Calculated properties

With PET-OMat-S (machine-learned potential), we obtain for monoclinic BaSrC₄N₄S₄ (C2, no. 5) a transverse speed of sound in a polycrystal of 2.101 km/s and an elastic Debye temperature of 250.0 K.

With DFT-PBE, we obtain for neutral antisite arsenic on the aluminum sublattice (site 1 of 3) in orthorhombic Ga₃Al₃P₄As₂ (Pmm2, no. 25) (calculated in a cell of 24 atoms) a calculated widest gap near the Fermi level of 0.221 eV and a calculated gap between filled and empty levels of 0.000 eV.

Calculations on Y3ScSi6N8O6 (Cm) with DFT-PBEsol yield a volume of 11.5 Å³/atom.

Calculations on a (112̄0) slab of trigonal PdNiSeTe (P3m1, no. 156) (slab thickness = 4.0 Å) with DFT (LDA) yield a density of states within about 0.2 eV of the Fermi level of 1.140 states/eV per atom.

Calculations on a neutral Al vacancy (next to 9 Al and 2 Ru) in RuCoAl12 (Amm2) (28-atom cell) with DFT-r2SCAN yield a density of states within about 0.4 eV of the Fermi level of 0.295 states/eV per atom.

Calculations on orthorhombic TiTa₃Mo₄ (Cmm2, no. 35) with DFT (LDA) yield a density of states within about 0.4 eV of the Fermi level of 0.873 states/eV per atom.

With DFT-PBE, we obtain for hafnium-site tantalum in cubic HfFe₂ (Fd3̄m, no. 227) (1-in-8 replacement) (remark: doubtful: it includes the strain energy of another functional's geometry) a substitution energy of 0.49 eV.

Calculations on Ge substituting for Al in wurtzite AlN (P63mc) (under -1.5% of biaxial strain in the (0001) plane, 1 in 18) with MACE-MPA-0 (machine-learned potential) yield a substitution energy of 3.22 eV.

With DFT (LDA), we obtain for orthorhombic Hf₂SnGeO₈ (Immm, no. 71) a volume of 11.3 Å³/atom.

With DFT-PBEsol, we obtain for the (001) surface of GeSiO4 (P21/c) (4.7 Å film) an ionization potential of 8.25 eV.

With vdW-DF-C09, we obtain for the (100) surface of NiCu (C2/m) (8.1 Å film) a magnetic moment of 0.15 μB/atom.

With DFT-PBEsol, we obtain for rhombohedral ZrTiC (R3m, no. 160) a volume of 14.7 Å³/atom.

With DFT-r2SCAN, we obtain for Sr2ZrTiO6 (I4/m) a formation energy of -3.51 eV/atom.

With DFT-PBE, we obtain for a neutral Co-on-Al antisite (site 2 of 2) in TiCo3Al2 (Pmma) (24-atom cell) a mean outward shift of the defect site's first shell of neighbours of -0.008 Å and a largest shift of a host atom of 0.062 Å.

Calculations on a sheet of HfTiS4 (C2/c) (1 layer) with r2SCAN+D3(BJ) (remark: doubtful) yield an electron effective mass of 0.57 m_e.

Calculations on a sheet of orthorhombic ordered MoS₁.₅Se₀.₅ (Pmn2₁, no. 31) (1L) with PBE+D3(BJ) (remark: doubtful) yield an electron affinity of 4.22 eV.

With PET-OMat-S (machine-learned potential), we obtain for neutral antisite titanium on the chromium sublattice in trigonal CrTiZrN₃ (P3m1, no. 156) (24-site supercell, all Δμ = 0 relative to the elemental phases) a formation energy of -2.35 eV.

With PBE0@PBE, we obtain for monoclinic ordered Al₀.₇₅Ga₀.₂₅P (Cm, no. 8) a calculated band gap of 3.04 eV.

Calculations on a (100) film of SrCdGeTe₄ (≈13-Å-thick layer with the outermost Te substituted by Se, indices in the ordered crystal's lattice basis) with DFT-PBEsol yield an ionization potential of 5.42 eV.

Calculations on a (1 0 0) slab of tetragonal HfO₂ (P4₂/nmc, no. 137) (slab thickness = 3.6 Å) with revPBE yield a surface energy of 0.66 J/m2.

Calculations on cadmium-site gallium in trigonal MgCdZn₂S₄ (P3m1, no. 156) (1-in-4 replacement) with DFT-r2SCAN yield a lattice constant a of 3.923 Å, a lattice constant c of 13.00 Å, a mean distance from the doped site to its 4 nearest neighbours of 2.430 Å and a change in volume per atom of -0.407 %.

Calculations on a neutral vacancy on the copper sublattice in tetragonal AgCuGa₂Se₄ (I4̄, no. 82) (32-site supercell, all Δμ = 0 relative to the elemental phases) with SevenNet-0 (machine-learned potential) yield a formation energy of 0.23 eV.

With HSE06@PBE, we obtain for a (0001) slab of corundum-type In₂O₃ (R3̄c, no. 167) (slab thickness = 4.9 Å) a calculated band gap of 2.54 eV. Experiment gives bulk In2O3 (corundum (α), R-3c) an optical gap of 3.7 eV.

Calculations on a (0 0 1) slab of monoclinic TaW₆ (C2/m, no. 12) (slab thickness = 21.1 Å) with DFT-PBE yield a work function of 3.51 eV.